DFT results

r2SCAN+rVV10 gives a freestanding (101)-oriented HfO₂ thin film 8 cation layers thick, cut from the ferroelectric orthorhombic Pca2_1 phase (polar direction c, surface excess of 1 O per 36 Å² on each side, as peroxo species) (remark: not checked against measurements; it may have no barrier to the lower form; only metastable; the k-mesh can miss a band edge) a χ (bulk CBM, P⁺ surface) of 1.23 eV. one-shot HSE06 on r2SCAN+rVV10 orbitals and geometries gives a freestanding (111)-oriented Hf₀.₅Zr₀.₅O₂ thin film 10 cation layers thick, cut from the ferroelectric orthorhombic Pca2_1 phase (polar axis along c, alternating Hf and Zr planes, 1 OH⁻ adsorbed on the positive surface and 1 H⁺ on the negative surface per 45 Å² cell) (remark: not checked against measurements; sensitive to the arrangement of H; the k-mesh can miss a band edge) a χ (bulk CBM, P⁺ surface) of 2.14 eV and a χ (bulk CBM, P⁻ surface) of 1.19 eV. r2SCAN+rVV10 predicts that an isolated AlN(100) slab of 8 cation planes built from the B1 (Fm-3m) phase ((2×2) surface cell of 32 Å², 3 H₂O adsorbed per side) (remark: not checked against measurements; it may have no barrier to the lower form; sensitive to the arrangement of H; only metastable; the k-mesh can miss a band edge) has an electron affinity E_vac − EC (bulk EC, avg. of both faces) of -0.45 eV. r2SCAN+rVV10 gives a freestanding (010)-oriented ZrO₂ thin film 2 cation layers thick, cut from the ferroelectric orthorhombic Pca2_1 phase (polar axis [001], F-substituted surfaces, 2 O per 27 Å² on each face exchanged for 2 F apiece) (remark: not checked against measurements; it may have no barrier to the lower form; only metastable; the k-mesh can miss a band edge) an electron affinity E_vac − EC (bulk EC, avg. of both faces) of 5.51 eV. one-shot HSE06 on r2SCAN+rVV10 orbitals and geometries predicts that a free-standing brookite TiO₂(111) slab with 4 cation layers (indexed with a = 9.2 Å, b = 5.4 Å, c = 5.1 Å, coverage of 4 H₂O per 74 Å² on each surface) (remark: not checked against measurements; sensitive to the arrangement of H; one-shot gaps come out too wide in this compound; the k-mesh can miss a band edge) has an electron affinity E_vac − EC (bulk EC, avg. of both faces) of 3.14 eV.